First-principles data

Hf3W–a-HfO2 interface by r2SCAN (remark: a learned potential made the glass; this method failed a lab check: effective work function on HfO₂) => gate electrode EWF 3.357 eV
largely disordered Pd3Be–a-ZrO2 interface, with 4.5 O/nm² at the interface by r2SCAN (remark: a learned potential made the glass; this method failed its lab check) => gate electrode EWF 5.457 eV